compound  symmetry  theory  result
hexagonal Sb5 Ti1 U3  P63/mcm  r2SCAN+rVV10  Sb 5s-band center vs. E_F (occupied states) -9.66 eV; per-atom electron population of the occupied Sb(5p) states 3.4; Sb 5p-band center vs. E_F (occupied states) -3.01 eV
YbMgNi4  F-43m  r2SCAN  Yb 5d-band center vs. E_F (occupied states) -2.86 eV; Yb 4f-band center vs. E_F (occupied states) -0.95 eV; Ni 3d-band center vs. E_F (occupied states) -1.83 eV
rhombohedral Ag1 Ce3 K4 S8  R-3m  r2SCAN+rVV10  Ce 4f-band center vs. E_F (occupied states) -1.13 eV; per-atom electron population of the occupied S(3p) states 4.8; S 3p-band center vs. E_F (occupied states) -2.40 eV
orthorhombic Ca2 La3 Mg2  Cmmm  r2SCAN  La 4f-band center vs. E_F (occupied states) -0.60 eV